Formula & Case & Method & Remark & Result \\
\hline
β polymorph of Si$_3$N$_4$ with 4.5 NH$_2$ and 4.5 NH per nm² on its (10$\bar{1}$0) facet & recoil ejection of Si(NH2) from the surface, outward momentum normal to the surface imparted to the entire Si(NH$_2$) moiety, attached via 3 Si–N bonds with its Si lying 2.23 Å beneath the topmost atom, 1.32 nm² simulation cell, 0 K & r²SCAN & not checked against measurements & unrelaxed removal energy of neutral Si(NH$_2$) (all atoms fixed) 12.62 eV \\
bare Si(111), with adatoms and rest atoms (2×2) & recoil ejection of Si from the surface, kick along the outward normal to the Si atom, which has 3 Si-Si bonds to the surface and lies 0.70 Å below the highest atom, 1.54 nm² cell at 0 K & RPBE on r²SCAN geometries & the same calculation in r2SCAN missed its lab check on differences between elements' cohesive energies & E$_{removal}$ (neutral Si to infinite separation, unrelaxed) 5.97 eV \\
α-quartz SiO2(0001) with 9.7 geminal silanols per nm², then modified (added HCl: 0.7 per nm²) & recoil ejection of HCl from the surface, kick along the outward normal to the group HCl as a whole, which has no covalent bonds to the surface and whose Cl is outermost, 1.44 nm² cell at 0 K & HSE06 on r²SCAN geometries & not checked against measurements & unrelaxed removal energy of neutral HCl (all atoms fixed) 0.47 eV \\
initially clean TiN(100) with 2.8 F atoms added per nm² & recoil ejection of F from the surface, T = 0 K, cell area A = 0.71 nm², outward recoil ⊥ surface, outermost F bound to 1 surface Ti & RPBE on r²SCAN geometries & not checked against measurements & E$_{removal}$ (neutral F to infinite separation, unrelaxed) 5.75 eV \\
Si0.5Ge0.5(100)-(2×1), with one H on each dimer atom, then modified (added HCl: 4.9 per nm²) & recoil ejection of SiCl3 from the surface, kick along the outward normal to the group SiCl3 as a whole, which has 1 Si-Ge bond to the surface and whose Si lies 1.18 Å below the highest atom, 1.22 nm² cell at 0 K & r²SCAN+rVV10 on r²SCAN geometries & not checked against measurements & unrelaxed removal energy of neutral SiCl$_3$ (all atoms fixed) 3.07 eV \\
fluorinated α-Al2O3(0001), with 15.3 bridging F per nm² & recoil ejection of F from the surface, outermost F atom with 2 F-Al bonds to the surface, recoil along the outward surface normal, 1.37 nm² cell, 0 K & PBEsol on r²SCAN geometries & not checked against measurements & E$_{removal}$ (neutral F to infinite separation, unrelaxed) 7.97 eV \\
fluorinated monoclinic HfO2(001), with 7.6 bridging F per nm² & recoil ejection of O from the surface, kick along the outward normal to the O atom, which has 3 O-Hf bonds to the surface and lies 1.71 Å below the highest atom, 1.06 nm² cell at 0 K & HSE06 on r²SCAN geometries & not checked against measurements & E$_{removal}$ (neutral O to infinite separation, unrelaxed) 9.60 eV \\